Computed values

Task: estimate the DFT-r2SCAN result for La3Au2Zn4 (C2/m).
Answer: absorption cross section per unit volume of a small sphere in water from 400 to 700 nm 29 μm²/μm³ and absorption cross section per unit volume of a small sphere in water from 700 to 1350 nm 4.3 μm²/μm³